Within r²SCAN+rVV10, SnSbSe$_4$ [C2/m, no. 12] is found to have a perceptual lightness L* of 62, a CIELAB a* of 1, a b* value of -5 and a metric chroma C*$_{ab}$ of 5.

CaAgZn$_2$ [Cmcm, no. 63] was studied in r2SCAN, where its perceptual lightness L* equals 88, its CIELAB a* equals -2, its b* value equals 5 and its metric chroma C*$_{ab}$ equals 5.

Within r2SCAN, ScPt$_2$Sn [Pmmn, no. 59] is found to have a perceptual lightness L* of 76, a CIELAB a* of 2, a b* value of 5 and a metric chroma C*$_{ab}$ of 5.

Within r2SCAN, Ti$_2$Bi [I4/mmm, no. 139] is found to have a perceptual lightness L* of 80, a CIELAB a* of 1, a b* value of 1 and a metric chroma C*$_{ab}$ of 2.